First-principles data

## Ti2WNi (space group Fm-3m)
PBEsol results
stiffness matrix element C44: 83.11 GPa
Poisson's ratio (Hill): 0.308
polycrystalline P-wave velocity: 5.529 km/s
v_t (polycrystal): 2.914 km/s
θ_D^el: 400.5 K

## RuRh2Pt (space group P4/mmm)
MACE-MPA-0 (machine-learned potential) results
stiffness matrix element C44: 165.5 GPa
Poisson's ratio (Hill): 0.291
polycrystalline P-wave velocity: 5.761 km/s
v_t (polycrystal): 3.127 km/s
θ_D^el: 426.9 K

## AgGaGeSe4 (space group I-4)
PET-OMat-S (machine-learned potential) results
stiffness matrix element C44: 23.92 GPa
Poisson's ratio (Hill): 0.259
polycrystalline P-wave velocity: 3.214 km/s
v_t (polycrystal): 1.834 km/s
θ_D^el: 203.7 K

## CaPtAl (space group P4/nmm)
PET-MAD-S 1.6 (machine-learned potential) results
stiffness matrix element C44: 34.78 GPa
Poisson's ratio (Hill): 0.318
polycrystalline P-wave velocity: 3.922 km/s
v_t (polycrystal): 2.025 km/s
θ_D^el: 244.2 K